{"formula": "ordered Cd₀.₈Hg₀.₂Se", "sg": "#156", "case": "+2.4% biaxial strain in the (0001) plane", "xc": "r²SCAN", "strain normal to the (0001) plane [%]": -2.164}
{"formula": "TaNbRu2", "sg": "P4/mmm", "xc": "PET-OMat-S (machine-learned potential)", "bulk modulus [GPa]": 225}
{"formula": "NaInSe2", "sg": "R-3m", "xc": "PET-OMat-S+D3(BJ) (machine-learned potential)", "remark": "without LO-TO splitting", "top optical phonon [cm⁻¹]": 205}
{"formula": "TaWMo₂Se₈", "sg": "#25", "case": "+1.12% shear strain between [100] and [001]", "xc": "LDA", "energy relative to the unstrained cell [meV/atom]": 0.583, "shear stress [GPa]": 0.822}